Simulation summary

Compound, Symmetry, Case, Functional, Ionization potential (IP) [eV]
MgPb2S3, Immm, "(100) surface, 7.9 Å film", GGA-PBEsol, 4.57